First-principles data

## ruthenium aluminide (110) on a barium fluoride (111) substrate
r²SCAN+rVV10 with HSE06 band edges results
n-SBH: 2.75 eV

## cubic lanthanum aluminate (110)/orthorhombic InGaN2 (100) [wurtzite (11-20)] junction
r²SCAN+rVV10 with HSE06 band edges results
valence-band offset (film minus the substrate): -1.53 eV
conduction-band offset (film minus the substrate): 1.74 eV

## lead titanate/potassium niobate heterojunction, pseudomorphic on SrTiO3(001)
a dielectric-dependent hybrid + spin-orbit coupling results
remark: this method failed a lab check: barrier for electrons
conduction-band offset (second layer minus the first layer): -0.537 eV

## crystalline Ir3Hf on amorphous HfO2 with 4.5 O/nm² between them
r²SCAN with HSE06 band edges results
remark: a learned potential made the glass; doubtful
p-SBH: 3.144 eV